Computed values

delta-tungsten mononitride(11-20) (5.7 Å film) was studied in DFT (r2SCAN), where its E_surf equals 1.83 J m-2.

Within PET-OMAD-S (machine-learned potential), In5P3Sb2(100) (space group Imm2, #44) (4.3 Å film) is found to have an E_surf of 0.46 J m-2.

NiAs-type chromium antimonide(11-20) (space group P63/mmc, #194) (6.0 Å film) was studied in PET-OMat-S (machine-learned potential), where its E_surf equals 1.09 J m-2.

Within DFT (PBE), the (001) surface of WRuO4 (space group P-421m) (11.3 Å film) (remark: doubtful: it includes the strain energy of another functional's geometry) is found to have an E_surf of 1.68 J m-2.